Calculated properties

[r²SCAN] Y₇Ga₁₆Sb (P6/mmm): calculated bandgap energy = 0.00 eV
[r²SCAN] W7Tc5Zn2Si22 (Cmmm): calculated bandgap energy = 0.00 eV
[HSE] bayerite Al(OH)3 (P21/c): calculated bandgap energy = 7.57 eV
[r²SCAN] Hg₄Hf₅N₄ (R3̄m): calculated bandgap energy = 0.00 eV
[HSE] Cd₃Sb₂O₆ (Pbam): calculated bandgap energy = 3.67 eV
[HSE] DyTiO₃Cl (C2/m) (remark: 4f levels left out): calculated bandgap energy = 4.94 eV
[r²SCANh] Li₁₁AgZr₄Nb₄Te₈O₄₈ (P1): calculated bandgap energy = 2.82 eV
[HSE] LaTiClF₆ (P4/nmm): calculated bandgap energy = 4.33 eV
[HSE] Cs2NaAl2AsSe3 (Pnma): calculated bandgap energy = 2.76 eV
[optB86b-vdW] Ga2TeS (Pnnm): calculated bandgap energy = 0.60 eV
[HSE] Y₃Sc₂Al₃O₁₂ (Ia3̄d): calculated bandgap energy = 6.11 eV; vs measured: band gap = 6.0 eV (garnet, 298 K)
[r²SCAN+U] CuV₂O₆ (C2/c): calculated bandgap energy = 1.05 eV
[HSE] ZnAl2Te4 (I-4): calculated bandgap energy = 2.47 eV
[r²SCAN+rVV10] Ag₁₃Te (P3): calculated bandgap energy = 0.00 eV
[r²SCAN] Na12V4O15(O2) (Pm): calculated bandgap energy = 3.40 eV
[r²SCAN] MgSc₈(SH)₆S₁₀ (C2): calculated bandgap energy = 2.13 eV
[HSE] Sr5O(PO4)3 (P63/m): calculated bandgap energy = 3.28 eV
[r²SCAN+rVV10] La₂YMgO₅Cl (P2₁/c): calculated bandgap energy = 4.15 eV
[evGW0] CdSc₄Hf(AsO₄)₆ (Cm): calculated bandgap energy = 6.88 eV
[GGA-PBEsol] V₄W₅S (Cmcm): calculated bandgap energy = 0.00 eV
[GGA-PBEsol] Pd₆Ga₂B (Fm3̄m): calculated bandgap energy = 0.00 eV
[HSE] Sr₇Ru₁₂O₃₆(O₂)₂ (P1̄): calculated bandgap energy = 1.87 eV
[r²SCAN+rVV10] Sc2IrSbI2 (P3m1), no spin: calculated bandgap energy = 0.56 eV
[r²SCAN] NaRhSn (P4/nmm): calculated bandgap energy = 0.00 eV